DFT results

Task: estimate the WC result for Ta2NbWRu2 [Cmmm].
Answer: average DOS within approximately ±0.2 eV of the Fermi level 0.752 states/eV per atom

Task: estimate the r2SCAN+rVV10 result for the (10-10) surface of Y3NiSn5 [P-62m] (13.3 Å film).
Answer: average DOS within approximately ±0.2 eV of the Fermi level 0.482 states/eV per atom

Task: estimate the PBEsol result for the (101) surface of Sr8Ca [I4/mmm] (10.6 Å film).
Answer: average DOS within approximately ±0.2 eV of the Fermi level 1.454 states/eV per atom

Q: What does r2SCAN give for a thin (010)-oriented layer of AuAg₄Sn (about 9 Å thick (on the ordered crystal's own axes))?
A: The average DOS within approximately ±0.2 eV of the Fermi level is 0.326 states/eV per atom.

Task: estimate the PBEsol result for a thin (001)-oriented layer of Ca₂In₂Bi₃ (about 10 Å thick ({0001} on the underlying hexagonal axes), with Ga for the outermost In).
Answer: average DOS within approximately ±0.2 eV of the Fermi level 0.511 states/eV per atom

Q: What does PBEsol give for tetragonal Zr₅Al₃(101) surface [#140] (7.2 Å film)?
A: The average DOS within approximately ±0.2 eV of the Fermi level is 1.313 states/eV per atom.

Task: estimate the HISS result for tetragonal CuAl₈ [#139].
Answer: average DOS within approximately ±0.2 eV of the Fermi level 0.267 states/eV per atom

Q: What does r2SCAN give for a thin (100)-oriented layer of FeCo₂Pt (about 7 Å thick, with Mn for the outermost Fe)?
A: The average DOS within approximately ±0.2 eV of the Fermi level is 0.692 states/eV per atom, the spin polarization near E_F is -66.73 % and the maximum local spin moment is 4.068 Bohr magnetons.

Q: What does HISS give for a (0001) film of Mg2CuAl (about 13 Å thick (on the ordered crystal's own axes), with Zn for the outermost Mg)?
A: The average DOS within approximately ±0.2 eV of the Fermi level is 0.245 states/eV per atom.

Q: What does MS1 give for tetragonal LaYAl₂ [#123]?
A: The average DOS within approximately ±0.2 eV of the Fermi level is 0.380 states/eV per atom and the mean carrier speed at the Fermi energy is 4.975 10⁵ m/s.

Q: What does vdW-DF3-opt1 give for a thin (001)-oriented layer of Cu₃Sn (about 10 Å thick, with In for the outermost Sn)?
A: The average DOS within approximately ±0.2 eV of the Fermi level is 0.335 states/eV per atom.

Q: What does r2SCAN give for Pd2AuGa2 [P4/mbm]?
A: The average DOS within approximately ±0.2 eV of the Fermi level is 0.278 states/eV per atom.

Task: estimate the HSE12s result for a thin (110)-oriented layer of CaSc₄Pd₅ (about 9 Å thick (on the ordered crystal's own axes), with La for the outermost Ca).
Answer: average DOS within approximately ±0.2 eV of the Fermi level 0.518 states/eV per atom

Task: estimate the BEEF-vdW result for tetragonal Ti₂TaFe(110) surface [#123] (6.3 Å film).
Answer: average DOS within approximately ±0.2 eV of the Fermi level 0.916 states/eV per atom

Q: What does r2SCAN give for monoclinic CaMg₅Sn₆(010) surface [#12] (7.2 Å film)?
A: The average DOS within approximately ±0.2 eV of the Fermi level is 0.457 states/eV per atom.

Task: estimate the HSE06 result for rhombohedral Pd₂AuBi₄(101̄1) surface [#166] (3.9 Å film).
Answer: average DOS within approximately ±0.2 eV of the Fermi level 0.137 states/eV per atom

Q: What does WC give for triclinic Ni₈SnAs₂(001) surface [#2] (18.0 Å film)?
A: The average DOS within approximately ±0.2 eV of the Fermi level is 0.759 states/eV per atom.

Task: estimate the r2SCAN result for orthorhombic CaNbBi₂O₈(010) surface [#65] (3.6 Å film).
Answer: average DOS within approximately ±0.2 eV of the Fermi level 0.527 states/eV per atom

Q: What does HSE06 give for the (110) surface of Mn3Co [P4/mmm] (3.9 Å film)?
A: The average DOS within approximately ±0.2 eV of the Fermi level is 0.352 states/eV per atom, the spin polarization near E_F is -20.72 % and the maximum local spin moment is 3.857 Bohr magnetons.

Q: What does HSE06 give for orthorhombic CaYCu₂Ga₄(110) surface [#38] (8.9 Å film) (remark: doubtful)?
A: The average DOS within approximately ±0.2 eV of the Fermi level is 0.284 states/eV per atom.

Task: estimate the WC result for rhombohedral MgNi₂In₄ [#166].
Answer: average DOS within approximately ±0.2 eV of the Fermi level 0.472 states/eV per atom

Q: What does optB88-vdW give for hexagonal BaPt₂In [#194] (remark: doubtful)?
A: The average DOS within approximately ±0.2 eV of the Fermi level is 0.409 states/eV per atom.

Task: estimate the r2SCAN result for tetragonal ScZn₂Ga₂ [#139].
Answer: average DOS within approximately ±0.2 eV of the Fermi level 0.212 states/eV per atom

Q: What does r2SCAN+D3(BJ) give for the (11-20) surface of MgTi2C [R-3m] (9.2 Å film)?
A: The average DOS within approximately ±0.2 eV of the Fermi level is 0.815 states/eV per atom.